Simulation summary

Crystal; Space group; Case; Functional; Least direct gap by G0W0 from HSE06 with spin-orbit coupling [eV]; Excess of the least direct gap over the band gap by G0W0 from HSE06 with spin-orbit coupling [eV]
MgAuInSe3; Cm; start: HSE06; G₀W₀@HSE06 (with r²SCAN's spin-orbit coupling added); 1.01; 0.01
orthorhombic calcium hafnate; -; start: HSE06; G₀W₀@HSE06 (with r²SCAN's spin-orbit coupling added); 7.23; 0.00
Y3Ga5O12 garnet; -; start: HSE06; G₀W₀@HSE06 (with r²SCAN's spin-orbit coupling added); 6.49; 0.00